| Compound | Case | Theory | Remark | Result |
|---|---|---|---|---|
| clean Ru(0001) | reaction Hf(NMe2)4 → C8H23HfN4* + H* (by C-H scission; Hf(NMe2)4 = tetrakis(dimethylamido)hafnium) at a full inhibitor layer of diethyl disulfide (bound by Et2S2 → 2 C2H5S*; 2.5 per nm²), less one molecule per cell,, slab cell with a surface area of 1.57 nm² | r²SCAN+rVV10 | an unconfirmed saddle | Bader partial charge on the reacting C atom in the transition-state structure 0.26 e; Bader partial charge on the reacting H atom in the transition-state structure -0.10 e |
| clean W(110) | reaction C4H7O* + H2O → C4H8O + OH* at a full inhibitor layer of butanoic acid (bound by nPrCOOH → C4H7O* + O* + ½ H2; 4.0 per nm²), slab cell with a surface area of 1.48 nm² | r²SCAN+rVV10 | - | Bader partial charge on the reacting C atom in the transition-state structure -0.32 e; Bader partial charge on the reacting H atom in the transition-state structure 0.51 e |
| (2×1)-O/Mo(110) with 1/2 ML of O at 3-fold sites | reaction Ru(EtCp)2 → C14H17Ru* + H* (by C-H scission, on the surface's metal atoms; Ru(EtCp)2 = bis(ethylcyclopentadienyl)ruthenium) at a full inhibitor layer of aniline (bound by aniline → C6H6N* + ½ H2; 3.9 per nm²), less one molecule per cell,, slab cell with a surface area of 1.82 nm² | r²SCAN+rVV10 | - | Bader partial charge on the reacting C atom in the transition-state structure -0.23 e; Bader partial charge on the reacting H atom in the transition-state structure -0.20 e |
| TiN(100) (clean surface) | reaction C4H10N* → C4H9N + H* at a full inhibitor layer of butylamine (bound by BuNH2 → C4H10N* + ½ H2; 5.6 per nm²), slab cell with a surface area of 1.78 nm² | r²SCAN+rVV10 | - | Bader partial charge on the reacting C atom in the transition-state structure 0.68 e; Bader partial charge on the reacting N atom in the transition-state structure -1.31 e; Bader partial charge on the reacting H atom in the transition-state structure -0.44 e |
| non-crystalline HfO2 with 6.7 surface OH groups per square nanometer | reaction O-H* + HfCp(OMe)3 → O-Hf(OMe)3* + CpH (HfCp(OMe)3 = (cyclopentadienyl)trimethoxohafnium) at a full inhibitor layer of acetylacetone (enol) (bound by Hacac + OH* → C5H7O2* + H2O; 3.3 per nm²), less one molecule per cell,, slab cell with a surface area of 1.19 nm² | r²SCAN+rVV10 | one patch of a glass that a learned potential made | Bader partial charge on the reacting C atom in the transition-state structure -0.38 e |
| bare tetragonal W2N(001) in the β-Mo2N structure | reaction Ru(tmm)(CO)3 → C7H5O3Ru* + H* (by C-H scission, on the surface's metal atoms; Ru(tmm)(CO)3 = tricarbonyl(trimethylenemethane)ruthenium), slab cell with a surface area of 1.46 nm² | r²SCAN+rVV10 | the slab has a lower form | Bader partial charge on the reacting C atom in the transition-state structure -0.46 e; Bader partial charge on the reacting H atom in the transition-state structure -0.20 e |
| clean Pt(111) | reaction C5H4N* + H2O → pyridine + OH* at a full inhibitor layer of pyridine (bound by pyridine → C5H4N* + ½ H2; 4.2 per nm²), slab cell with a surface area of 1.67 nm² | r²SCAN+rVV10 | - | Bader partial charge on the reacting C atom in the transition-state structure 0.29 e; Bader partial charge on the reacting N atom in the transition-state structure -1.21 e; Bader partial charge on the reacting O atom in the transition-state structure -1.05 e; Bader partial charge on the reacting H atom in the transition-state structure 0.32 e |
| bare Cu(111) | reaction Ru(EtCp)2 → C14H17Ru* + H* (by C-H scission; Ru(EtCp)2 = bis(ethylcyclopentadienyl)ruthenium) at a full inhibitor layer of butanoic acid (bound by nPrCOOH → C4H7O2* + ½ H2; 6.1 per nm²), less one molecule per cell,, 1.48 nm² cell | r²SCAN+rVV10 | an unconfirmed saddle; the inhibitors move aside, over an unknown barrier | Bader partial charge on the reacting C atom in the transition-state structure -0.16 e; Bader partial charge on the reacting H atom in the transition-state structure -0.14 e |